When gaseous SeMePh⁺ (doublet, cation of: methyl(phenyl)selenium) is calculated with ωB97X-D3(BJ), the shortest center-to-ligand Se-C distance is 1.833 angstrom, the largest Se–C separation between centre and ligand is 1.919 angstrom and the C–Se–C angle is 104 degrees.